We ran r2SCAN on MgCd2Zn2O5 (R3m) and found that its hole effective mass (harmonic mean over directions) is 0.586 m₀.
We ran PBEsol on NaLiSe (P4/nmm) (remark: doubtful) and found that its hole effective mass (harmonic mean over directions) is 0.566 m₀.
When CaTiIrIn (F-43m) is calculated with r2SCAN, the hole effective mass (harmonic mean over directions) is 1.023 m₀, the isotropic shear modulus μ (Hill approximation) is 33.48 GPa, the modulus of elasticity (Hill average) is 92.12 GPa, the C11 is 168.2 GPa and the C12 is 101.3 GPa.
We ran PBEsol on Cu2MgSiSeTe3 (Cm) and found that its hole effective mass (harmonic mean over directions) is 0.245 m₀, its isotropic shear modulus μ (Hill approximation) is 21.53 GPa, its modulus of elasticity (Hill average) is 57.35 GPa, its Hill-averaged Poisson ratio is 0.332 and its longitudinal sound velocity v_l (polycrystalline) is 4.063 km s⁻¹.